Computed values

a bilayer of WSiGeN4 (N-Si-N-W-N-Ge-N from the bottom) on MoSi2N4 in AbBcBbA BaAcAaB stacking, sites lettered from the bottom, anions in capitals, strained to a common lattice by LDA (remark: not checked against measurements) -> interlayer gap Δz between the interfacial atomic planes 2.829 Å, electrostatic potential offset between vacuum plateaus (top minus bottom) -543.2 mV, interlayer shear mode frequency in the rigid-layer approximation 24.0 1/cm, rigid-layer breathing mode frequency 29.0 1/cm
bilayer of GaSe-type Ga2SSe (S-Ga-Ga-Se from the bottom) on GaS in AbbA BaaB stacking, stacking sequence read from the bottom up, capital letters denote anions, lattice-matched by strain by LDA (remark: not checked against measurements) -> interlayer gap Δz between the interfacial atomic planes 3.038 Å, electrostatic potential offset between vacuum plateaus (top minus bottom) 209.7 mV, interlayer shear mode frequency in the rigid-layer approximation 15.6 1/cm, rigid-layer breathing mode frequency 29.9 1/cm
AbbA BcA SnSSe/GaSe bilayer, SnSSe on top with its S plane facing GaSe, then Sn, then Se, stacking sequence read from the bottom up, capital letters denote anions, lattice-matched by strain by optB86b-vdW (remark: not checked against measurements; sensitive to the choice of valence shells) -> interlayer gap Δz between the interfacial atomic planes 3.032 Å
a bilayer of α-In2Se3-type Ga2Te3 (fourfold side down) in AbBcA BcCaB stacking, sites lettered from the bottom, anions in capitals by LDA (remark: not checked against measurements; rough, as the gap is nearly or fully closed; a layer's own planes slip at some shifts, so it may keep its form only by symmetry) -> interlayer gap Δz between the interfacial atomic planes 3.016 Å, electrostatic potential offset between vacuum plateaus (top minus bottom) -915.8 mV, interlayer shear mode frequency in the rigid-layer approximation 15.8 1/cm, rigid-layer breathing mode frequency 21.8 1/cm
bilayer of PtSSe (Se-Pt-S from the bottom) on PtSSe (S-Pt-Se from the bottom) in AbC AcB stacking, site order: bottom to top, uppercase = anion by rev-vdW-DF2 (remark: not checked against measurements; sensitive to the choice of valence shells) -> interlayer gap Δz between the interfacial atomic planes 2.937 Å
single sheet of AlS in the GaSe structure type on a polar single sheet of Ga2S3 in the α-In2Se3 structure type, 1×1 on 1×1 supercell, polar layer strained to match, its dipole pointing toward the GaSe-type AlS on its fourfold side by rev-vdW-DF2 (remark: not checked against measurements) -> interlayer gap Δz between the interfacial atomic planes 3.150 Å, V(top vacuum) − V(bottom vacuum) 1.450 V
bilayer of H-WSeTe (Te-W-Se from the bottom) on H-WSeTe (Se-W-Te from the bottom) in AbA BcB stacking, site order: bottom to top, uppercase = anion by r²SCAN+rVV10 (remark: not checked against measurements) -> interlayer gap Δz between the interfacial atomic planes 3.683 Å, electrostatic potential offset between vacuum plateaus (top minus bottom) -28.7 mV, interlayer shear mode frequency in the rigid-layer approximation 12.3 1/cm, rigid-layer breathing mode frequency 21.9 1/cm, EVB(K) − E_(VB−1)(K) 44 meV, V_top − V_bottom (mean electrostatic potential at each layer's atoms) -26.3 mV
AbbA BaC-stacked HfSSe/GaSe heterobilayer with HfSSe on top, ordered S-Hf-Se from the bottom, stacking sequence read from the bottom up, capital letters denote anions, lattice-matched by strain by optB86b-vdW (remark: not checked against measurements; sensitive to the choice of valence shells) -> interlayer gap Δz between the interfacial atomic planes 3.160 Å
a parallel bilayer of MgCl2 on GaS in AbbA BcA stacking, sites lettered from the bottom, anions in capitals, strained to a common lattice by LDA (remark: not checked against measurements) -> interlayer gap Δz between the interfacial atomic planes 3.041 Å, electrostatic potential offset between vacuum plateaus (top minus bottom) 118.4 mV, interlayer shear mode frequency in the rigid-layer approximation 17.9 1/cm, rigid-layer breathing mode frequency 37.0 1/cm
a bilayer of PtSSe (Se-Pt-S from the bottom) on HfS2 in AbC AbC stacking, sites lettered from the bottom, anions in capitals, strained to a common lattice by optB86b-vdW (remark: not checked against measurements; sensitive to the choice of valence shells) -> interlayer gap Δz between the interfacial atomic planes 2.967 Å
an antiparallel bilayer of MgCl2 in AbC AcB stacking, sites lettered from the bottom, anions in capitals by r²SCAN+rVV10 -> interlayer gap Δz between the interfacial atomic planes 3.127 Å, interlayer shear mode frequency in the rigid-layer approximation 20.0 1/cm, rigid-layer breathing mode frequency 42.1 1/cm
0°-aligned MgBr2-on-GaSe heterobilayer with AbbA-BcA stacking order, stacking sequence read from the bottom up, capital letters denote anions, lattice-matched by strain by optB86b-vdW (remark: not checked against measurements; sensitive to the choice of valence shells) -> interlayer gap Δz between the interfacial atomic planes 3.283 Å
a bilayer of GaSe-type GaInS2 (S-In-Ga-S from the bottom) on HfSe2 in AbC AccA stacking, sites lettered from the bottom, anions in capitals, strained to a common lattice by LDA (remark: not checked against measurements) -> interlayer gap Δz between the interfacial atomic planes 2.884 Å, electrostatic potential offset between vacuum plateaus (top minus bottom) 370.7 mV, interlayer shear mode frequency in the rigid-layer approximation 15.5 1/cm, rigid-layer breathing mode frequency 30.8 1/cm
bilayer of BiTeI (Te-Bi-I from the bottom) in AbC AbC stacking, site order: bottom to top, uppercase = anion by rev-vdW-DF2 (remark: not checked against measurements; sensitive to the choice of valence shells) -> interlayer gap Δz between the interfacial atomic planes 3.161 Å
AbbA BccB stacking of GaSe-type Ga2SSe (S-Ga-Ga-Se from the bottom) on GaSe-type Ga2SSe (Se-Ga-Ga-S from the bottom), site order: bottom to top, uppercase = anion by r²SCAN+rVV10 (remark: not checked against measurements) -> interlayer gap Δz between the interfacial atomic planes 3.152 Å, electrostatic potential offset between vacuum plateaus (top minus bottom) -3.6 mV, interlayer shear mode frequency in the rigid-layer approximation 15.3 1/cm, rigid-layer breathing mode frequency 27.4 1/cm, V_top − V_bottom (mean electrostatic potential at each layer's atoms) -4.5 mV, interlayer charge transfer (electrons moved from the lower to the upper layer) 0.45 ×10¹² cm⁻²
bilayer of α-In2Se3-type In2Te3 (fourfold side down) on α-In2Se3-type In2Te3 (fourfold side up) in AcBbA BaAcB stacking, site order: bottom to top, uppercase = anion by rev-vdW-DF2 (remark: not checked against measurements; sensitive to the choice of valence shells) -> interlayer gap Δz between the interfacial atomic planes 3.298 Å
monolayer SnS2 on a polar monolayer of CuBiP2S6, √3×√3 on 1×1 cells, rotated by 30°, the polar layer strained to fit, the polar layer's dipole away from SnS2, which lies on its side without the Cu by rev-vdW-DF2 (remark: not checked against measurements) -> interlayer gap Δz between the interfacial atomic planes 3.030 Å, V(top vacuum) − V(bottom vacuum) -0.377 V
ZnCl2 (CdI2 type) on PtS2 as a parallel bilayer in the eclipsed AbC AbC stacking, stacking sequence read from the bottom up, capital letters denote anions, lattice-matched by strain by optB86b-vdW (remark: not checked against measurements) -> interlayer gap Δz between the interfacial atomic planes 3.014 Å, electrostatic potential offset between vacuum plateaus (top minus bottom) 205.7 mV, interlayer shear mode frequency in the rigid-layer approximation 18.2 1/cm, rigid-layer breathing mode frequency 31.9 1/cm
AbC AcB-stacked antiparallel heterobilayer of CdI2-type ZnBr2 (top) and SnS2 (bottom), stacking sequence read from the bottom up, capital letters denote anions, lattice-matched by strain by LDA (remark: not checked against measurements) -> interlayer gap Δz between the interfacial atomic planes 3.000 Å, electrostatic potential offset between vacuum plateaus (top minus bottom) 171.3 mV, interlayer shear mode frequency in the rigid-layer approximation 17.2 1/cm, rigid-layer breathing mode frequency 30.9 1/cm
a bilayer of GaSe-type Ga2SSe (Se-Ga-Ga-S from the bottom) on GaSe in AbbA BccB stacking, sites lettered from the bottom, anions in capitals, strained to a common lattice by optB86b-vdW (remark: not checked against measurements; sensitive to the choice of valence shells) -> interlayer gap Δz between the interfacial atomic planes 3.234 Å